Calculated properties

Q: What does r²SCAN+rVV10 on rescaled rev-vdW-DF2 geometries give for a layer of atomic F on the Si-terminated C49-TiSi2(021) surface (axes a < c < b, 9.8 F atoms/nm²) (remark: the same calculation in rev-vdW-DF2 missed its lab check on pure metals; the real surface would probably be partly covered by its own adatoms)?
A: The reaction energy per F atom for HF(g) → F* + ½ H2(g), negative if exothermic is -1.49 eV.